- O in 8 µm of silicon, doped to 3e14 cm⁻³: VASP (PBE, full mesh) first trap energy level (ET − EV) 0.900 eV, position of the last level below the conduction band minimum (CBM) 0.254 eV, log10 of the dark current per unit area -19.1 A/cm²